Simulation summary

AlN(0001), with three F for every four top Al atoms, surface F atom (bonded to Al; accepting an H bond from O; 0.1 Å below the adsorbate-free surface's top heavy atom) beside intact adsorbed acetylacetone (enol), coverage 1.00 per nm² / HSE06 ΔSCF on r2SCAN+rVV10 geometries (remark: its lab check passed, but had no case like this; the slab has an unscreened polarization field; the slab's own field lowers the top's lines by roughly 0.55 eV against the substrate's; a bond of the surface opens) / F 1s binding energy (referenced to the vacuum level of the adsorbate-free surface, calibrated to one measured line): 691.43 eV
surface-hydroxylated anatase TiO2(001) (4.7 OH_t/nm²), F atom (bonded to Si, and to Ti of the surface; one of 2 alike) of intact adsorbed SiF4, coverage 0.78 per nm² / PBEsol ΔSCF on r2SCAN+rVV10 geometries (remark: its lab check passed, but had no case like this; the real surface's full reconstruction is left out) / F 1s binding energy (referenced to the vacuum level of the adsorbate-free surface, calibrated to one measured line): 691.55 eV
aminated m-HfO2(001) with 3.8 bridging NH2/nm² and 3.8 bridging OH/nm², F atom (bonded to C; one of 6 alike) of intact adsorbed hexafluoroacetylacetone (enol), coverage 0.95 per nm² / r2SCAN ΔSCF on r2SCAN+rVV10 geometries (remark: its lab check passed, but had no case like this; the surface is metastable, as it has a lower form; at best metastable, as a reacted form is lower; a bond of the surface opens) / F 1s binding energy (referenced to the vacuum level of the adsorbate-free surface, calibrated to one measured line): 692.60 eV